{"formula": "tetragonal Au4Sc3Zr", "sg": "I4mm, No. 107", "xc": "rev-vdW-DF2", "remark": "doubtful: it includes the strain energy of another functional's geometry", "ΔH_f [eV/atom]": -0.62}
{"formula": "AuInTe2", "sg": "I-42d", "xc": "vdW-DF2", "ΔH_f [eV/atom]": -0.24}
{"formula": "triclinic Cs3H4RbSe4", "sg": "P1, No. 1", "xc": "DFT-r2SCAN", "ΔH_f [eV/atom]": -0.84}
{"formula": "hexagonal CaGa2Rh3", "sg": "P6/mmm, No. 191", "xc": "PET-OMAD-S (machine-learned potential)", "ΔH_f [eV/atom]": -0.64}
{"formula": "tetragonal NbSbSi", "sg": "P4/nmm, No. 129", "xc": "BLYP", "ΔH_f [eV/atom]": -0.20}
{"formula": "tetragonal Ag2O2Sr", "sg": "I4_1/amd, No. 141", "xc": "DFT-HSE06", "ΔH_f [eV/atom]": -1.12}
{"formula": "triclinic Mg2O3S3ScW", "sg": "P1, No. 1", "xc": "r2SCAN+D3(BJ)-ATM", "ΔH_f [eV/atom]": -2.04}
{"formula": "cubic Hg3PtSn8", "sg": "Pm-3m, No. 221", "xc": "MS1", "ΔH_f [eV/atom]": -0.07}
{"formula": "orthorhombic Na2PtS2", "sg": "Immm, No. 71", "xc": "DFT (LDA)", "ΔH_f [eV/atom]": -0.94}
{"formula": "cubic MnRhSnTi", "sg": "F-43m, No. 216", "xc": "mBEEF", "ΔH_f [eV/atom]": -0.55}
{"formula": "monoclinic Ca2N3Nb", "sg": "C2/c, No. 15", "xc": "DFT-PBEsol", "ΔH_f [eV/atom]": -1.29}
{"formula": "rhombohedral AlGa3InP5", "sg": "R3m, No. 160", "xc": "optPBE-vdW", "ΔH_f [eV/atom]": -0.43}
{"formula": "AsTe2", "sg": "C2/m", "xc": "DFT-HSE06", "ΔH_f [eV/atom]": 0.07}
{"formula": "trigonal Fe2Ga2Ge", "sg": "P-3m1, No. 164", "xc": "DFT-PBEsol", "remark": "not the ground state", "ΔH_f [eV/atom]": -0.16}
{"formula": "YCuSnS3", "sg": "Ama2", "xc": "DFT-PBEsol", "ΔH_f [eV/atom]": -1.12}
{"formula": "cubic HfP4Ta3", "sg": "Pm-3m, No. 221", "xc": "r2SCAN-L", "ΔH_f [eV/atom]": -0.61}